Computed values

## cubic Cu (Fm-3m), B-N interstitial pair, 108-site supercell, 3.85 Å apart, sharing 1 host neighbour, B beside 6 Cu, N beside 6 Cu
RPBE on rescaled r2SCAN geometries results
remark: not checked against measurements; the lone B has another site of nearly the same energy
binding energy (positive if they attract): 0.143 eV